Calculated properties

r²SCAN + T-matrix and Boltzmann transport gives the Ti_Si defect in 4H-SiC (4H polytype, Si(k) site, charge state 0, orientation-averaged) (remark: this method missed its lab check) a threshold defect concentration (lowering the lattice thermal conductivity at 300 K by 10%) of 7.1e+18 cm⁻³ and a threshold defect concentration (lowering the lattice thermal conductivity at 300 K by 50%) of 1.5e+20 cm⁻³.